Crystal	Theory	Remark	Result
thorium monotelluride (110)/zinc diphosphide (001) junction	r²SCAN+rVV10	this method failed a lab check: work of separation	work of separation 1.08 J/m²
nickel monoaluminide deposited on In2AsP(001)	r²SCAN with HSE06 band edges	this method failed a lab check: a barrier's change between two contacts on one III–V crystal; this method failed a lab check: a barrier's change between two nitrides or other such compounds on Si or Ge	electron barrier -0.0761 eV; hole barrier 0.827 eV
I-42d ZnGeAs2(110) on Pm-3m BaSnO3(110)	r²SCAN+rVV10 with HSE06 band edges	-	valence offset (film less substrate) 3.17 eV; conduction offset (film less substrate) 1.61 eV
zinc aluminate (100) contacted by titanium nitride (100)	r²SCAN+rVV10 with HSE06 band edges	this method failed a lab check: a barrier's change between two metals on one substrate	electron barrier 2.08 eV; hole barrier 3.96 eV